Calculated properties

Calculations on lead niobium sulfide (PbNbS2) in P6_3/mmc with r2SCAN yield a density of 7.21 g/cc, an energy relative to competing phases of 67 meV per atom, an E_coh of 4.77 eV per atom and a DOS at E_F of 0.23 per eV per atom.

In the lab, MoB (α, tetragonal, I41/amd) shows a density of 8.77 g/cm³ (theoretical density). Calculations on α-MoB (ISPIN = 1) with r2SCAN yield a density of 8.61 g/cc, an E_coh of 6.44 eV per atom and a DOS at E_F of 0.31 per eV per atom.

With r2SCAN, we obtain for CaMg3Si4P8 in P-4 a density of 2.29 g/cc, an energy relative to competing phases of 55 meV per atom and an E_coh of 3.86 eV per atom.

With r2SCAN, we obtain for titanium niobium copper germanide (TiNb3CuGe) in C2 a density of 7.86 g/cc, an energy relative to competing phases of 36 meV per atom, an E_coh of 5.57 eV per atom and a DOS at E_F of 0.64 per eV per atom.

With r2SCAN, we obtain for intermetallic LuHfRh2 in Fm-3m a density of 13.00 g/cc, an energy relative to competing phases of 51 meV per atom and a DOS at E_F of 0.76 per eV per atom.

In experiments on SeO2 (selenolite, P42/mbc), the density is 4.162 g/cm³. With r2SCAN, we obtain for SeO2 in Ama2 a density of 4.16 g/cc, an energy relative to competing phases of 11 meV per atom and an E_coh of 3.43 eV per atom.

Calculations on In2AsP3O12 in P6_3 with r2SCAN yield a density of 4.10 g/cc, an energy relative to competing phases of -20 meV per atom and an E_coh of 5.03 eV per atom.

With r2SCAN+rVV10, we obtain for ArZrCl3 in P6_3/mmc a density of 2.83 g/cc, an energy relative to competing phases of 11 meV per atom, an E_coh of 3.69 eV per atom and a DOS at E_F of 0.08 per eV per atom.

Experimentally, BaRe2O8 (phase not stated) has a density of 5.91 g/cm³. Calculations on BaRe2O8 in R-3 with r2SCAN yield a density of 4.01 g/cc, an energy relative to competing phases of 14 meV per atom and an E_coh of 5.81 eV per atom.

Calculations on HfRe2 in Fd-3m with r2SCAN yield a density of 17.85 g/cc, an energy relative to competing phases of 47 meV per atom and a DOS at E_F of 0.95 per eV per atom.

With r2SCAN+rVV10, we obtain for intermetallic CsNa2Au3Bi2 in P-3m1 a density of 7.29 g/cc, an energy relative to competing phases of 121 meV per atom and an E_coh of 2.70 eV per atom.

With r2SCAN, we obtain for molybdenum beryllium boride (MoBeB) in P-6m2 a density of 6.91 g/cc, an energy relative to competing phases of -16 meV per atom, an E_coh of 5.61 eV per atom and a DOS at E_F of 0.29 per eV per atom.